First-principles data

[DD-r2SCAN] monoclinic hafnium oxide (#14), vacancy–H complex (V_O–H_i), O site type: 3 × Hf at mean 2.08 Å, spin polarization 1 μB at q = +2 and 0 μB at q = +1, metastable minimum used for q = +1 (remark: one charge is never the lowest (negative U); the pair isn't bound at some charges; the host also self-traps holes; such values missed their lab check): vertical emission energy if radiative (hole capture at charge +1) = 3.41 eV, vertical photoionization energy (hole release from charge +2) = 5.53 eV
[HISS] sapphire (alumina), Si atom occupying an Al lattice site (Si_Al), total magnetization (μB): 1 for q = 0, 0 for q = -1, metastable minimum for q = 0 (remark: it has rearranged away from the named sites; one charge is never the lowest (negative U); such values missed their lab check): vertical emission energy if radiative (electron capture at charge 0) = 0.71 eV, vertical photoionization energy (electron release from charge -1) = 5.08 eV, vertical emission energy if radiative (hole capture at charge -1) = 4.37 eV, vertical photoionization energy (hole release from charge 0) = 8.73 eV
[HSE06] cubic diamond (carbon), substitutional Mg atom (Mg_C), total magnetic moment 3 μB for q = +1 and 2 μB for q = 0 (remark: such energies were too low in their lab check): vertical emission energy if radiative (electron capture at charge +1) = 3.83 eV, vertical photoionization energy (electron release from charge 0) = 4.12 eV, vertical emission energy if radiative (hole capture at charge 0) = 1.17 eV, vertical photoionization energy (hole release from charge +1) = 1.47 eV
[HSE06] baddeleyite (zirconia), Bi atom occupying a Zr lattice site (Bi_Zr), total magnetic moment 1 μB for q = 0 and 0 μB for q = -1 (remark: one charge is never the lowest (negative U); such energies were too low in their lab check): vertical emission energy if radiative (electron capture at charge 0) = 2.50 eV, vertical photoionization energy (electron release from charge -1) = 4.29 eV
[DD-r2SCAN] 4H-SiC (P63mc), vanadium (V, which isn't a vacancy) on Si's site next to interstitial H, on the quasi-cubic site of Si, net spin 0 μB at charge +2 and 1 μB at charge +1 (remark: such values missed their lab check): vertical emission energy if radiative (electron capture at charge +2) = 2.27 eV, vertical photoionization energy (electron release from charge +1) = 3.24 eV, vertical emission energy if radiative (hole capture at charge +1) = 0.26 eV, vertical photoionization energy (hole release from charge +2) = 1.23 eV
[HISS] HZO (HfZrO4) (#7), Al–H complex (Al_Zr–H_i), total magnetization (μB): 1 for q = -1, 0 for q = -2, metastable minimum for q = -1 (remark: one charge is never the lowest (negative U); the host also self-traps holes; such values missed their lab check): vertical emission energy if radiative (hole capture at charge -2) = 0.97 eV, vertical photoionization energy (hole release from charge -1) = 5.64 eV
[DD-r2SCAN] beta-gallium oxide, Li–H complex (Li_Ga–H_i), Ga site surrounded by 4 O atoms averaging 1.84 Å away, m_tot(q = 0) = 1 μB, m_tot(q = -1) = 0 μB (remark: the host also self-traps holes; such values missed their lab check): vertical emission energy if radiative (hole capture at charge -1) = 0.84 eV, vertical photoionization energy (hole release from charge 0) = 3.59 eV
[HISS] silicon (Si), S–Se complex (S_Si–Se_Si), total magnetic moment 0 μB for q = +2 and 1 μB for q = +1 (remark: such values missed their lab check): vertical emission energy if radiative (electron capture at charge +2) = 0.34 eV, vertical photoionization energy (electron release from charge +1) = 0.38 eV, vertical emission energy if radiative (hole capture at charge +1) = 1.04 eV, vertical photoionization energy (hole release from charge +2) = 1.08 eV